First-principles data

- Bi₂HoO₄I (P4/mmm): PBE ρ_calc 8.52 g cm⁻³, energy above the convex hull of competing phases -39 meV per atom
- Hf8Pd11 (C2/m): r2SCAN ρ_calc 12.57 g cm⁻³, E_coh per atom 5.73 eV/atom, density of states at the Fermi level 0.458 per eV per atom
- ordered Rb₁.₅Na₀.₅MoO₄ (P3̄m1): r2SCAN ρ_calc 3.88 g cm⁻³, energy above the convex hull of competing phases -3 meV per atom, E_coh per atom 4.93 eV/atom
- delafossite CuLaO₂ (R3̄m): r2SCAN ρ_calc 5.38 g cm⁻³, energy above the convex hull of competing phases 19 meV per atom, E_coh per atom 5.87 eV/atom
- Ni4Ga5 (C2/m): PBE ρ_calc 8.08 g cm⁻³, energy above the convex hull of competing phases 32 meV per atom, E_coh per atom 3.94 eV/atom, density of states at the Fermi level 0.43 per eV per atom
- Ca4ScSbSe4 (I4/m): vdW-DF3-opt2 ρ_calc 4.19 g cm⁻³, energy above the convex hull of competing phases 74 meV per atom
- Y2TeI4 (P21/m): r2SCAN+D4 ρ_calc 4.98 g cm⁻³, energy above the convex hull of competing phases 61 meV per atom
- Cs₂OHI (P2₁/m): r2SCAN+rVV10 ρ_calc 4.08 g cm⁻³, energy above the convex hull of competing phases 22 meV per atom, E_coh per atom 3.22 eV/atom